First-principles data

| compound | system | theory | remark | isotropic hyperfine coupling a_iso(¹H) [MHz] | principal hyperfine parameter A_ii of ¹H (smallest in magnitude) [MHz] | ¹H hyperfine interaction along the principal axis of second-strongest coupling [MHz] | principal value of A(¹H) with the largest magnitude [MHz] |
|---|---|---|---|---|---|---|---|
| amorphous indium gallium zinc oxide with an atomic ratio of In:Ga:Zn = 5:1:6 | H atom (neighbours Zn at 1.78 Å (which has 4 O), Zn at 1.91 Å (4 O), In at 2.09 Å (5 O), Zn at 2.15 Å (5 O); nearest O at 2.14 and 2.27 Å) with the most spin in its sphere at interstitial H (charge 0; as H on metal; nearest metals Zn at 1.8 Å, Zn at 1.9 Å, In at 2.1 Å, Zn at 2.1 Å and In at 3.2 Å) | LAK on r²SCAN geometries | a learned potential made the glass; the structure isn't a minimum in HSE06; this form is never the stable one in HSE06 | 674 | 670 | 674 | 677 |